First-principles data

Al3Sc2Y3 [Immm, #71] by r²SCAN → cell volume per atom 23.9 Å3/atom
ZrNiTeO6 [P-31c, #163] by r2SCAN+U → mean local plus induced spin moment per Ni atom 2 μB